DFT results

## GeSb2Se6 in P1
r2SCAN+rVV10 results
density ρ: 5.03 g/cm^3
formation energy with respect to competing phases: 61 meV/atom
energy of cohesion: 3.07 eV/atom